Computed values

HSE06-D3(BJ)//r2SCAN+rVV10 with a ωB97M-V cluster correction predicts that the etch step (*O)2Si(CH3)2 + HF(g) → (*O)SiF(CH3)2 + *OH (HF breaking the Si-O back bond) on amorphous SiO2 with 4.1 Si-CH3 per nm² (at the Si that starts bonded to O at 1.64, O at 1.65, C at 1.84 and C at 1.85 Å, whose 1.65 Å bond breaks, 1.45 nm² cell) (remark: r2SCAN+rVV10 missed its lab check on barriers; may include the release of crowding strain; one patch of a glass that a learned potential made; one site of one small amorphous model) has an activation energy E_a with respect to the adsorbed reactant state of 1.43 eV, a ΔE‡ measured from the separated reactants of 1.04 eV and a reverse barrier of 1.30 eV. r2SCAN+rVV10 gives the etch step (*Si)2(*SiH)SiF + HF(g) + H2O(g) → (*Si)(*SiH)SiF2 + *SiH + H2O(g) (HF breaking the Si-Si back bond, with H2O as the proton's relay; biaxially strained by +2%) on (100) silicon with a 2×1 dimer reconstruction and every dimer atom singly H-terminated (computational cell spanning 1.23 nm² in the surface plane) (remark: this method missed its lab check on barriers; a higher saddle may lie on the way; the saddle covers only part of the step) an activation energy E_a with respect to the adsorbed reactant state of 1.17 eV, a ΔE‡ measured from the separated reactants of 0.22 eV and a reverse barrier height measured from the adsorbed product state of 1.57 eV.